Simulation summary

| Crystal | Symmetry | Case | Functional | Surface energy [J/m²] |
|---|---|---|---|---|
| SnGeTe2 (0 1 0) | Cm | 4.3-Å-thick slab | DFT (PBEsol) | 0.27 |